Simulation summary

| Crystal | Space group | System | Method | Remark | Result |
|---|---|---|---|---|---|
| PdCoSi4 | R-3m | - | DFT-PBEsol | - | E_f -0.44 eV/atom |
| Sn3S2Se4 | P3m1 | - | DFT (LDA) | - | direction-averaged hole mass mh (harmonic mean) 0.608 m0 |
| ZrTi4Se10 | P-3m1 | at 1 GPa | HSE06+D3(BJ) | - | density of states within about 0.4 eV of the Fermi energy 0.174 states/eV per atom |
| Pt4Ag3 | I4/mmm | - | DFT (LDA) | doubtful: it includes the strain energy of another functional's geometry | E_f 0.02 eV/atom |